When SiH$_2$CH$_3$ on the Si-terminated (111) surface of C54-phase TiSi$_2$ is calculated with rev-vdW-DF2, the shortest bond from adsorbate Si to surface Si is 2.31 Å, the shortest adsorbate-to-substrate Si–Ti bond distance is 2.87 Å, the shortest adsorbate-to-substrate H–Ti bond distance is 1.97 Å, the d(C–H) in the adsorbate is 1.10 Å, the d(C–Si) in the adsorbate is 1.87 Å and the maximum Si–H bond distance in the adsorbate is 1.57 Å.